Compound  Symmetry  Functional  Result  experiment
hexagonal MnBe3  P6_3/mmc, hexagonal  DFT-r2SCAN  D_calc 3.78 g cm⁻³; energy relative to competing phases 82 meV/atom; atomisation energy per atom 3.76 eV atom⁻¹; density of states at the Fermi level 0.29 per eV per atom  -
tetragonal Ba3Pt2  P4/mbm, tetragonal  DFT-r2SCAN  D_calc 8.12 g cm⁻³; energy relative to competing phases 71 meV/atom; atomisation energy per atom 4.21 eV atom⁻¹; density of states at the Fermi level 0.36 per eV per atom  -
ScRhBi  F-43m  DFT-r2SCAN  D_calc 9.00 g cm⁻³; energy relative to competing phases -54 meV/atom; atomisation energy per atom 4.71 eV atom⁻¹; density of states at the Fermi level 0.86 per eV per atom  -
orthorhombic scandium dihydride  Pnma, orthorhombic  DFT-r2SCAN  D_calc 2.97 g cm⁻³; energy relative to competing phases 199 meV/atom; density of states at the Fermi level 0.34 per eV per atom  ScH2 (CaF2 type, Fm-3m): density 2.851 g/cm³ (298 K)